Computed values

| crystal | symmetry | system | method | average lattice thermal conductivity at 300 K from the Boltzmann transport equation (HSE06) [W/mK] | smallest principal value of the HSE06 BTE lattice thermal conductivity tensor at 300 K [W/mK] | κL anisotropy (max/min) at 300 K from the HSE06 phonon BTE | average fractional linewidth Γ/ω at T = 300 K from the HSE06 phonon BTE [%] | coherence (tunnelling) conductivity normalised to total κL at 300 K (HSE06 + BTE) [%] |
|---|---|---|---|---|---|---|---|---|
| ErBiO3 | Pnma | temperature: 300 | Boltzmann equation in the hybrid HSE06 | 4.88 | 4.62 | 1.14 | 2.43 | 7.61 |
| Au₂CaO₄ | I4₁/a, no. 88 | temperature: 300 | Boltzmann equation in the hybrid HSE06 | 9.38 | 9.02 | 1.12 | 1.32 | 2.35 |